LaYO2(O2) (No. 8), temperature: 600 by HSE06 => highest principal lattice thermal conductivity at 600 K from the Peierls–Boltzmann equation with the HSE06 hybrid functional 4.01 W/(m K), average isotopically pure lattice thermal conductivity at 600 K (BTE, HSE06) 3.61 W/(m K), four-phonon scattering fraction for heat-carrying phonons at 600 K (BTE, HSE06) 10.4 %, phonon MFP at 50% of cumulative κ_L at 600 K from the HSE06 Boltzmann transport equation 11.7 nm, κ_L along a at 600 K (HSE06, BTE) 3.96 W/(m K), BTE-calculated LTC along the b axis at 600 K using HSE06 3.81 W/(m K)
ordered Cd0.8Zn0.2Se (No. 160) by evGW0 from r2SCAN => evGW0 direct band gap 1.87 eV
Sr(NO3)2 (Pa-3) by HSE06 => calculated direct band gap 5.88 eV
Lu2WO6 (P2/c) by Boltzmann equation in r2SCAN => wave-like tunneling fraction of the lattice thermal conductivity at 300 K from the Boltzmann transport equation with r2SCAN 9.65 %, κ_ph anisotropy ratio (max/min, 300 K, r2SCAN-BTE) 1.30, 300 K lattice thermal conductivity (LTC) in the lowest-κ direction from r2SCAN Boltzmann transport calculations 4.38 W/(m K), mean fractional phonon linewidth at T = 300 K from r²SCAN Boltzmann transport calculations 1.95 %, lattice thermal conductivity (κ_xx + κ_yy + κ_zz)/3 at 300 K (r2SCAN, BTE) 5.10 W/(m K)
Sc5As2 (No. 15) by r2SCAN => mean atomic volume 21.4 Å3/atom
Ti2VIn (Cmcm) by r2SCAN (remark: the magnetic order is undecided) => largest site-resolved magnetic moment 1.98 Bohr magnetons, saturation magnetic polarisation J_s 0.31 T, spin polarization ratio at the Fermi energy (absolute value) 48 %, energy advantage of parallel spin alignment over the best alternative arrangement -1 meV per magnetic atom
CdAsP (No. 24), bands: hse06, direction: fastest, kelvin: 300, field: 100, length: 50, height: 0.3 by ensemble Monte Carlo (on r2SCAN's valleys corrected by HSE06, with an input set by hand) (remark: with an input chosen by hand) => peak electron drift velocity 0.90 10⁷ cm/s, applied field needed to bring electrons to 90% of their highest drift velocity 16 kV/cm, threshold field E_th for peak electron velocity 24 kV/cm, percentage fall in electron velocity from its maximum on doubling the field 20 %, electron drift velocity v_d at E = 100 kV/cm 0.52 10⁷ cm/s, mean electron energy ⟨E⟩ (F = 100 kV/cm) 0.526 eV
Cr2AlB2 (Cmmm) by r2SCAN => largest site-resolved magnetic moment 0.76 Bohr magnetons, saturation magnetic polarisation J_s 0.00 T, spin polarization ratio at the Fermi energy (absolute value) 0.00 %, energy advantage of parallel spin alignment over the best alternative arrangement -5 meV per magnetic atom
Sm2ScTaO7 (Imma) by HSE06 => mean atomic volume 13.0 Å3/atom
α-quartz-type BPO4 by r2SCAN => net spin moment 0.00 μ_B/atom
HoSeF (No. 62) by rev-vdW-DF2 => heat of formation -2.96 eV per atom
Ni4Ga3Ge (R3) by r2SCAN => net spin moment 0.00 μ_B/atom
AgAlTeS (Cc), (110) surface by r2SCAN+rVV10 => surface energy per unit area 0.48 J m-2
Fe2O(BO3) (No. 14) by PBEsol+DMFT at 600 K with no U on the anions, paramagnetic, at long wavelengths (remark: with a gap that is probably too wide) => DMFT refractive index n in the long-wavelength limit 1.83
Sc2OSe2 (No. 12) by HSE06 => calculated direct band gap 2.47 eV
Ba(ClO4)2 (Fddd) by HSE06 => calculated bandgap energy 8.12 eV
Zn2AsN3 (No. 36) by DD-RSH-CAM with spin-orbit coupling => calculated bandgap difference (lowest direct − fundamental, DD-RSH-CAM) 0.10 eV
ordered CdSnAs0.5P1.5 (No. 5) by r2SCAN => compression modulus 62 GPa
(11-1) RaSc2F8 surface (No. 12) by r2SCAN => surface energy per unit area 0.31 J m-2
CuTaO3 (R-3c) by r2SCAN => mass density 8.83 g/cm³, ΔE vs. competing phases 84 meV/atom, E_coh per atom 6.31 eV per atom
(230) Cu2CdSiSe4 surface (No. 31) by r2SCAN+rVV10 (remark: perhaps lowered by a distortion) => surface energy per unit area 0.44 J m-2
C15 SrPd2 by fully quasi-harmonic phonons in HSE06 (with r2SCAN's k-mesh correction) => average linear thermal expansion coefficient at 300 K (HSE06, full QHA) 16.9 ppm/K
MnSb4O12 (No. 1) by HSE06 => phonon MFP at 50% of cumulative κ_L at 300 K from the HSE06 Boltzmann transport equation 101.1 nm, four-phonon scattering fraction for heat-carrying phonons at 300 K (BTE, HSE06) 2.7 %
FeCoSn2 (No. 10) by PBEsol => mass density 8.72 g/cm³, ΔE vs. competing phases 24 meV/atom, electronic DOS g(E_F) 0.73 per eV per atom